First-principles data

[GGA-PBEsol] RhRuSr2O6 (space group R-3), point defect Sc_Sr, substitution level 1/6: unit-cell edge length a = 5.560 Å, cell parameter along the c axis = 13.20 Å, mean distance between the dopant and its 9 nearest neighbours = 2.473 Å, ΔV_atom/V_atom = -1.207 %